PH3 adsorbed on bare RuAl(110), coverage 1.00 per nm², intact | vdW-DF2 (remark: at best metastable, as a reacted form is lower in r2SCAN+rVV10) | shortest P-Ru bond length between adsorbate and surface 2.37 Å
PO adsorbed on Ru(0001) | rev-vdW-DF2 | minimum adsorbate–surface P–Ru distance 2.32 Å | r(O–P) within the adsorbate 1.49 Å